Task: estimate the r²SCAN molecular dynamics result for one impact of a neutral 50 eV Ar atom on initially clean Si(100)-p(2×2) buckled-dimer surface with F at a coverage of 13.5 × 10¹⁴ cm⁻² (incident at 55° from the normal, on a line that passes 1.98 Å from F 1.0 Å above the top and 0.81 Å from F 0.9 Å above the top, slab at 0 K) (remark: one trajectory, not a mean).
Answer: smallest projectile–F internuclear distance during the collision 1.46 Å, smallest projectile–Si internuclear distance during the collision 1.73 Å, maximum recoil energy of any Si target atom 5.10 eV and maximum recoil energy of any F target atom 21.67 eV